Calculated properties

PBE0-D3(BJ)//ωB97X-D3(BJ) run on gaseous Co(NH2)(chd), name: amido(1,3-cyclohexadiene)cobalt (remark: a ground state's spin is unsure) finished: singlet–triplet electronic energy gap (E_S − E_T) = 0.41 eV
PBE0-D3(BJ)//ωB97X-D3(BJ) run on gaseous TaH3, name: tantalum trihydride (remark: the singlet is spin-contaminated, so the true gap is probably about twice this) finished: singlet–triplet electronic energy gap (E_S − E_T) = 0.26 eV
r²SCAN-D4//ωB97X-D3(BJ) run on gaseous MoOBr3⁻, triplet, anion of: tribromooxomolybdenum (remark: the singlet is spin-contaminated, so the true gap is probably about twice this) finished: singlet–triplet electronic energy gap (E_S − E_T) = 0.22 eV
PBE0-D3(BJ)//ωB97X-D3(BJ) run on gaseous Se(SiMe3)⁺, triplet, cation of: (trimethylsilyl)selenium (remark: the singlet is spin-contaminated, so the true gap is probably about twice this) finished: singlet–triplet electronic energy gap (E_S − E_T) = 0.38 eV